Calculations on a surface Ir atom (bonded to 9 Ir, and to W of the adsorbate; 0.1 Å above the adsorbate-free surface's top heavy atom) beside intact adsorbed W(NtBu)2(NMe2)2 on bare Ir(111) surface (coverage 0.63 × 10¹⁴ cm⁻²) with RPBE ΔSCF on r²SCAN+rVV10 geometries (remark: its lab check passed, but had no case like this) yield a core-level Ir 4f7/2 binding energy (from the Fermi level, calibrated to one measured line) of 60.37 eV and a core-level Ir 4f7/2 binding-energy shift (relative to the substrate's own line) of -0.44 eV.